First-principles data

* 180° ferroelectric domain wall parallel to (010) in the polar orthorhombic (Pca2_1) phase of HfO2, with the tetragonal pattern reversed and the polar layers shifted by half a cell, strained across the polar axis by 0% along a and +1.5% along b: LDA on r2SCAN+rVV10 geometries (remark: not checked against measurements; the cell's two walls differ) wall energy 346.7 mJ/m², barrier for the whole wall to move one step (with oxygen staying in its cation tetrahedron) 315.4 mJ/m²